LaPdSb2 [P4/nmm]
functional: r2SCAN+rVV10
ΔH_f: -1.0 eV/atom

IrIn [C2/m, #12]
functional: r2SCAN
ΔH_f: -0.1 eV/atom

Ni3RhAl4 [P4/mmm]
functional: r2SCAN
ΔH_f: -0.8 eV/atom

InB3O6 [R3]
functional: r2SCAN
ΔH_f: -2.2 eV/atom

CaRuBi [P4/nmm, #129]
functional: r2SCAN
ΔH_f: -0.3 eV/atom

Y2AgS [Cmcm, #63]
functional: r2SCAN+rVV10
ΔH_f: -1.3 eV/atom

TiPt3Cu2 [Cmmm, #65]
functional: r2SCAN
ΔH_f: -0.6 eV/atom

C6H8N4S [C2/c, #15]
functional: r2SCAN+rVV10
ΔH_f: 0.0 eV/atom

WGe2 [Pnma, #62]
functional: r2SCAN
ΔH_f: 0.1 eV/atom

CuIn3Sb2Te2 [P-4m2]
functional: HSE06+D3
ΔH_f: -0.2 eV/atom

Y2ScCu4Ge4 [Immm, #71]
functional: r2SCAN
ΔH_f: -0.7 eV/atom

Rb4Zn3F10 [I4/mmm, #139]
functional: r2SCAN+rVV10
ΔH_f: -2.9 eV/atom

Ti5RuNb18O36 [P1, #1]
functional: r2SCAN+U
ΔH_f: -2.7 eV/atom

MoSi [P4/nmm]
functional: PBEsol
ΔH_f: -0.5 eV/atom

ZrTa3N6 [Pmc21]
functional: r2SCAN
ΔH_f: -1.4 eV/atom

CaSi7P10 [P1, #1]
functional: r2SCAN
ΔH_f: -0.3 eV/atom

Ba3Ru2O7 [I4/mmm, #139]
functional: r2SCAN
ΔH_f: -2.2 eV/atom

Mn2VO5 [Pnma, #62]
functional: r2SCAN+U
ΔH_f: -2.2 eV/atom

Mg5ZnN4 [Pmmn]
functional: HSE06
ΔH_f: -0.6 eV/atom

Zr2GeAsTe2 [P-4m2, #115]
functional: r2SCAN+D4
ΔH_f: -1.0 eV/atom

Ag2TeBr6 [R-3, #148]
functional: r2SCAN+D4
ΔH_f: -0.4 eV/atom

Mg8Hg24Te32Br [R3m], no spin
functional: r2SCAN+rVV10
ΔH_f: -0.3 eV/atom

AlSiCN [P3m1]
functional: r2SCANh
ΔH_f: -0.9 eV/atom

Th5PSe4 [C2/m, #12]
functional: r2SCAN
ΔH_f: -1.8 eV/atom

Ba15YbO4F24 [Cm, #8]
functional: PBE0
ΔH_f: -3.8 eV/atom

TcCo5Ga4 [P4/mmm, #123]
functional: r2SCAN
ΔH_f: -0.1 eV/atom

BiAl2S4 [P4/nnc, #126]
functional: r2SCAN+rVV10
ΔH_f: -1.0 eV/atom

Sc7In24GaS48 [R3, #146]
functional: r2SCANh
ΔH_f: -1.1 eV/atom

Ti3Cr2Ge3 [P63/mcm, #193]
functional: r2SCAN
ΔH_f: -0.5 eV/atom

Mg2Ni4C [I4/mmm, #139]
functional: r2SCAN
ΔH_f: 0.1 eV/atom

K3GaTe3 [P21/c, #14]
functional: r2SCAN+rVV10
ΔH_f: -1.0 eV/atom

Hf3Ge2 [P4/mbm]
functional: r2SCAN
ΔH_f: -0.8 eV/atom